DFT results

| compound | space group | system | theory | remark | ΔEf [eV] |
|---|---|---|---|---|---|
| NbTi3Si4 | No. 47 | neutral Si vacancy (site 2 of 2), 32-atom supercell, elemental reference states | DFT-PBE | - | 2.01 |
| YSc2InN4 | No. 10 | neutral In on the Sc site (site 1 of 2), 32-atom supercell, elemental reference states | DFT (LDA) | doubtful: it includes the strain energy of another functional's geometry | 4.68 |
| β-MoB2 | No. 166 | neutral O interstitial, boron-rich, 24 atoms/cell | DFT-PBEsol | - | 1.55 |
| CoNi4Si10 | No. 71 | neutral Co on the Ni site (site 2 of 2), 30-atom supercell, elemental reference states | r2SCAN+rVV10 | doubtful: it includes the strain energy of another functional's geometry | -0.60 |
| ordered AlP0.5As0.5 | No. 156 | neutral Al vacancy (site 5 of 6), 48-atom supercell, elemental reference states | DFT-r2SCAN | - | 5.08 |
| W3GeSi5 | No. 8 | neutral O interstitial, 27-atom supercell, elemental reference states | DFT-PBEsol | doubtful: it includes the strain energy of another functional's geometry | 0.75 |
| In3P2Sb | No. 119 | neutral Sb vacancy, 30-atom supercell, elemental reference states | DFT-PBEsol | - | 1.26 |
| cubic SiAs2 | - | neutral C interstitial, arsenic-rich, 24 atoms/cell | DFT-PBE | - | 2.44 |
| WCrS4 | No. 187 | neutral S vacancy (next to 3 Cr), 24-atom supercell, elemental reference states | DFT-PBE | doubtful: it includes the strain energy of another functional's geometry | 1.96 |
| chalcopyrite MgSiP2 | No. 122 | neutral Si vacancy, 32-atom supercell, elemental reference states | DFT-PBEsol | - | 3.77 |
| ordered Ta0.5Nb0.5Co3 | No. 123 | neutral Co vacancy (next to 8 Co and 4 Nb), 32-atom supercell, elemental reference states | DFT-PBE | - | 2.04 |
| B2SbAs | No. 160 | neutral B vacancy (next to 1 As and 3 Sb), 32-atom supercell, elemental reference states | LAK | doubtful: it includes the strain energy of another functional's geometry | 0.98 |
| RuCoSi2Sb2 | No. 160 | neutral Ru vacancy, 24-atom supercell, elemental reference states | DFT-PBEsol | - | 0.64 |
| B2AlAsSb2 | No. 156 | neutral Sb on the As site, 24-atom supercell, elemental reference states | DFT-PBEsol | - | 1.37 |
| MgCuP | No. 62 | neutral Cu on the P site, 24-atom supercell, elemental reference states | PET-OMat-S (machine-learned potential) | - | 1.82 |
| Mo3C2P | No. 155 | neutral Mo vacancy, 24-atom supercell, elemental reference states | DFT-r2SCAN | doubtful: it includes the strain energy of another functional's geometry | 4.20 |
| ZrO2 | No. 137 | neutral Zr vacancy, zirconium-rich, 24 atoms/cell | DFT-r2SCAN | doubtful: it includes the strain energy of another functional's geometry | 16.90 |
| TaNbN | No. 156 | neutral H interstitial, 27-atom supercell, elemental reference states | DFT-r2SCAN | doubtful: it includes the strain energy of another functional's geometry | 0.33 |
| ordered Si0.25Ge0.75O2 | No. 5 | neutral interstitial Ge, 24-atom supercell, elemental reference states | DFT-r2SCAN | - | 2.05 |
| Mg4GeSiO8 | No. 156 | neutral O vacancy (site 3 of 4), 28-atom supercell, elemental reference states | MACE-MPA-0 (machine-learned potential) | - | 6.67 |
| IrTe2 | P-3m1 | neutral Te vacancy, 27-atom cell, Ir-rich | PET-MAD-S 1.6 (machine-learned potential) | doubtful: it includes the strain energy of another functional's geometry | 1.94 |
| In2GeSiO7 | No. 8 | neutral In vacancy, 33-atom supercell, elemental reference states | DFT-PBEsol | - | 9.57 |
| ZrPtSi | No. 62 | neutral Pt on the Zr site, 24-atom supercell, elemental reference states | PET-OMat-S+D3(BJ) (machine-learned potential) | - | 2.53 |
| Pd2Si | No. 139 | neutral Si on the Pd site, Si-rich chemical potentials, 24 atoms per supercell, biaxial ε∥ = +1.5% in (001) | PET-OMat-S (machine-learned potential) | - | 0.91 |
| ordered Ba0.75Sr0.25 | No. 225 | neutral Ba vacancy (next to 8 Ba), barium-rich, 32 atoms/cell | PET-OMat-S (machine-learned potential) | - | 0.71 |
| Cd2Zn5O7 | No. 160 | neutral Zn vacancy (site 3 of 5), 42-atom supercell, elemental reference states | DFT-r2SCAN | doubtful: it includes the strain energy of another functional's geometry | 5.90 |
| Ta3NbTi2C6 | Pm | neutral N interstitial, 24-atom cell, from the pure elements | vdW-DF-cx | doubtful: it includes the strain energy of another functional's geometry | 3.22 |
| B6N5P | R3 | neutral B vacancy (site 4 of 4), 48-atom cell, from the pure elements | SevenNet-l3i5 (machine-learned potential) | - | 3.31 |
| Ca3PI3 | No. 221 | neutral I vacancy, 28-atom supercell, elemental reference states | DFT-r2SCAN | doubtful: it includes the strain energy of another functional's geometry | 3.76 |
| ordered SnSe0.5S1.5 | No. 164 | neutral Se on the Sn site (next to 4 S and 2 Se), 36-atom supercell, elemental reference states | PBEsol+D3(BJ) | doubtful: it includes the strain energy of another functional's geometry | 1.94 |
| Hf2ZrCN2 | No. 44 | neutral N vacancy (site 2 of 2), 30-atom supercell, elemental reference states | DFT-PBE | - | 3.27 |
| kesterite Cu2ZnSnSe4 | No. 82 | neutral Cu vacancy (site 1 of 2), 32-atom supercell, elemental reference states | DFT-PBE | - | 0.50 |